Simulation summary

We ran TASK on Mg3La3NiPd2 in P-62m (under biaxial strain of +2% in the (10-10) plane) and found that its density of states within about 0.2 eV of the Fermi level is 0.690 states/eV per atom.

We ran DFT-r2SCAN on BaAuZn2Pb in I4mm (in the unit cell of BaAuZn2Ge) and found that its density of states within about 0.2 eV of the Fermi level is 0.344 states/eV per atom, its shear modulus (Hill average) is 28.96 GPa, its Young's modulus (Hill average) is 79.16 GPa, its elastic constant C11 is 154.9 GPa, its elastic constant C12 is 53.89 GPa and its elastic constant C13 is 86.20 GPa.

When IrCoAl2 in P4/mmm (in the unit cell of IrCoGa2) is calculated with DFT-r2SCAN, the density of states within about 0.2 eV of the Fermi level is 0.255 states/eV per atom, the mean Fermi velocity is 5.775 10⁵ m/s, the spin polarisation near the Fermi level is 44.60 % and the largest spin moment on one atom is 0.674 μB.

We ran SOGGA on B19 TiPd in Pmma (+1% uniaxial strain along [001]) and found that its density of states within about 0.2 eV of the Fermi level is 1.148 states/eV per atom, its mean Fermi velocity is 2.998 10⁵ m/s, its energy relative to the unstrained cell is 0.670 meV/atom and its uniaxial stress, positive in tension is 1.914 GPa.